Simulation summary

| Compound | Space group | System | Theory | Remark | Result |
|---|---|---|---|---|---|
| Pt3Al | Pm-3m | (111) surface | RPBE | - | hydrogen adsorption energy calculated with the RPBE functional -0.497 eV; DFT-RPBE CO adsorption energy -1.63 eV; DFT-RPBE adsorption energy of atomic hydrogen minus that of CO 1.13 eV |
| InGaS₃ | P6₁, #169 | - | r2SCAN meta-GGA | - | hydrogenic donor ionization energy ED 44.4 meV; hydrogenic donor radius 17.3 Å; static dielectric constant for point-charge screening 9.4 |
| NiMnIn2O6 | P21/c | - | r2SCAN+U | - | average volume per atom 10.4 Å³ per atom |
| Ca₂PtCu | P2₁/m, #11 | neutral missing Cu atom, Cu-rich | r2SCAN meta-GGA | - | ΔEf 0.35 eV |
| Ba₆Mg₇F₂₆ | Immm, #71 | - | r2SCAN meta-GGA | - | ε∞ (r2SCAN) 2.27 |
| orthorhombic calcium zirconate | Pnma, #62 | (010) facet | band alignment in G0W0 (on r2SCAN's bands) | from the mean of two faces 1.3 eV apart; about 1.2 eV more on a face of like energy | ionisation energy of the most stable surface (G₀W₀) 6.86 eV; electron affinity from one-shot GW 0.56 eV |
| Sr2CoN2 | I4/mmm | - | r2SCAN meta-GGA | - | average volume per atom 18.6 Å³ per atom |
| Rb₂TeSe₄ | C2/m, #12 | - | r2SCAN+rVV10 | - | hydrogenic donor ionization energy ED 84.2 meV; hydrogenic donor radius 6.03 Å; static dielectric constant for point-charge screening 13.3 |